DFT results

At the PBE0-D3(BJ)//ωB97X-D3(BJ) level, the gas-phase dissociative electron attachment e⁻ + Zr(CH2Ph)Cl3 → Zr(CH2Ph)Cl2⁻ (rearranged) + Cl (remark: not checked against measurements) shows a thermodynamic threshold (T = 0 K) of 2.94 eV.
According to r2SCAN+rVV10 on rescaled rev-vdW-DF2 geometries, Br in place of one Mo atom in the top plane of the Mo(111) surface (Br relaxes off the site) (remark: the same calculation in rev-vdW-DF2 missed its lab check on pure metals; metastable, as the impurity lies lower away from the site) has a formation energy of substitutional Br on the Mo site relative to HBr(g) − 1/2 H₂(g) and Mo(s) of -1.68 eV and an E_segr from a like site at 5.2 Å depth to this site (negative if exothermic) of -5.98 eV.
At the B2GP-PLYP-D3(BJ)//ωB97X-D3(BJ) level, the gas-phase dissociative ionization e⁻ + Mo(NtBu)2(OH)2 → Mo(NtBu)(OH)2 + NtBu⁺ (rearranged) + 2 e⁻ (remark: not checked against measurements; a ground state's spin is unsure) shows a thermodynamic threshold (T = 0 K) of 11.06 eV.
According to unimolecular rate theory on PBE0-D3(BJ), gaseous MoF6 (10 Pa in 100 Pa N₂) (remark: the same calculation in ωB97M-V missed its lab check on main-group rates) has a log10 of the upper limit to the total single-step unimolecular decomposition rate in s⁻¹ at 100 °C of -30.3, a log10 of the upper limit to the total single-step unimolecular decomposition rate in s⁻¹ at 200 °C of -20.0, a log10 of the upper limit to the total single-step unimolecular decomposition rate in s⁻¹ at 300 °C of -13.2, a log10 of the upper limit to the total single-step unimolecular decomposition rate in s⁻¹ at 400 °C of -8.6 and a T at which k_uni,max = 0.01 s⁻¹ (upper bound, all one-step unimolecular decomposition channels) of 650 °C.
According to HSE06 on r2SCAN geometries, an O atom (bonded to 1 In and 2 Ga at 1.89 to 2.21 Å) in amorphous oxide of In and Ga in the atomic ratio 1:1 (non-defective cell, melt-quench realization 3) (remark: such values missed their lab check; a learned potential made the glass) has a ¹⁷O C_Q of 3.13 MHz.
At the RPBE//r2SCAN+rVV10 level, the reaction HfCp(NMe2)3 → C11H22HfN3* + H* (by C-H scission; HfCp(NMe2)3 = (cyclopentadienyl)tris(dimethylamido)hafnium) on clean Co(0001) surface (supercell area of 0.84 nm²) (remark: not checked against measurements) shows a ΔE_rxn (separated reactants → adsorbed products) of 0.74 eV.
According to CCSD(T)//ωB97X-D3(BJ), the gas-phase dissociative ionization e⁻ + AlH2(OiPr) → AlH(OiPr) + H⁺ + 2 e⁻ (remark: not checked against measurements) has a thermodynamic threshold (T = 0 K) of 17.20 eV.
At the LAK ΔSCF on r2SCAN geometries level, a Zn atom (neighbours O at 1.93, 1.95, 2.18 and 2.19 Å; H at 1.90 Å; nearest metal In at 2.76 Å; 1.9 Å from the defect) at an O vacancy holding two H (charge +2; as one H on metal and a hydroxyl; the missing O was bonded to 3 In and 1 Zn; nearest metals Zn at 1.9 Å, In at 2.1 Å, In at 2.2 Å, In at 2.4 Å and In at 3.6 Å) in amorphous multicomponent oxide with In, Ga and Zn cations in a mole ratio of 4:1:1 (remark: not checked against measurements; a learned potential made the glass; without the cell's charged background, about 0.2 eV higher per unit of positive charge) shows a Zn 2p BE shift vs. mean Zn BE of the defect-free film of 0.64 eV.